Calculations on a silicon vacancy close to the interface between a SiO2 overlayer and 4H-SiC(11-20) (4H-SiC region, 2.3 Å from interface no. 1, 4 C in the site's first coordination shell) with HISS (remark: one site in one model; the defect moves or rebonds away from this site; the same calculation in HSE06 missed its lab check) yield a spacing of the (q/q−1) and (q+1/q) charge transition levels, U_eff = ε(q/q−1) − ε(q+1/q), at q = -2 of 0.59 eV.